{"compound": "Sc₂MgGaC", "space_group": "P4/mmm", "method": "r²SCAN", "quadrupole coupling size (Mg) [MHz]": 18.8, "highest NQR line (Mg) [MHz]": 5.65, "field gradient Vzz (Ga) [×10²¹ V/m²]": -4.29, "field gradient's asymmetry (Ga)": 0.00, "quadrupole coupling size (Ga) [MHz]": 17.7, "highest NQR line (Ga) [MHz]": 8.87}
{"compound": "VFeIrPt", "space_group": "Pmmm", "method": "r²SCAN", "site moments (V) [μB]": -1.58, "site moments (Fe) [μB]": 3.10, "site moments (Ir) [μB]": 0.37, "site moments (Pt) [μB]": 0.15}
{"compound": "Zn2TeSe", "space_group": "P3m1", "method": "r2SCAN+rVV10", "elastic constant (C11) [GPa]": 95.1, "elastic constant (C12) [GPa]": 43.6, "elastic constant (C13) [GPa]": 32.9, "elastic constant (C33) [GPa]": 116, "elastic constant (C44) [GPa]": 21.6, "elastic constant (C14) [GPa]": -0.8}
{"compound": "K₂PbCdCl₆", "space_group": "P4mm", "method": "r2SCAN+rVV10 shifted to the HSE06 gap", "refractive index at 589 nm (across c)": 1.83, "refractive index at 589 nm (along c)": 1.86}
{"compound": "Np₂N₃", "space_group": "Ia3̄", "method": "r²SCAN", "field gradient Vzz (N) [×10²¹ V/m²]": 0.88, "field gradient's asymmetry (N)": 0.59, "quadrupole coupling size (N) [MHz]": 0.434, "highest NQR line (N) [MHz]": 0.389}
{"compound": "Ba₃Fe₂AlO₉", "space_group": "P3̄m1", "method": "r2SCAN+U", "colour CIELAB (L*)": 50, "colour CIELAB (a*)": 5, "colour CIELAB (b*)": -8, "colour CIELAB (C*)": 10}
{"compound": "SmPd₂Al₃", "space_group": "P6/mmm", "method": "r²SCAN", "states at the Fermi level [per eV per atom]": 0.40}
{"compound": "Ni₅CuAl₄", "space_group": "P4/mmm", "method": "r²SCAN", "mean Bader charge (Ni) [e]": -1.51, "mean Bader charge (Cu) [e]": -0.06, "mean Bader charge (Al) [e]": 1.90}
{"compound": "Sr₂ZnGa₄Al₃", "space_group": "P4̄m2", "method": "r²SCAN", "interband ε2 (0.5 eV)": 37, "interband ε2 (0.75 eV)": 25, "interband ε2 (1 eV)": 19, "interband ε2 (1.25 eV)": 18, "interband ε2 (1.5 eV)": 20, "interband ε2 (2 eV)": 26}
{"compound": "MAX-phase V₂GeC", "method": "r²SCAN", "quadrupole coupling size (Ge) [MHz]": 81.3, "highest NQR line (Ge) [MHz]": 13.6, "field gradient Vzz (C) [×10²¹ V/m²]": 0.06, "field gradient's asymmetry (C)": 0.00}
{"compound": "Ce₃AlS₆", "space_group": "Cmc2₁", "method": "r2SCAN shifted to the HSE06 gap", "refractive index at 589 nm (along a)": 2.32, "refractive index at 589 nm (along b)": 2.27, "refractive index at 589 nm (along c)": 2.32}
{"compound": "Sr₂Rh₅Ga₄", "space_group": "Fmmm", "method": "r²SCAN", "electrons per atom (filled shells, Rh 4d)": 8.5, "band centre from the Fermi level (filled shells, Rh 4d) [eV]": -2.06, "electrons per atom (filled shells, Ga 4s)": 1.2, "band centre from the Fermi level (filled shells, Ga 4s) [eV]": -6.61, "electrons per atom (filled shells, Ga 4p)": 2.1, "band centre from the Fermi level (filled shells, Ga 4p) [eV]": -2.80}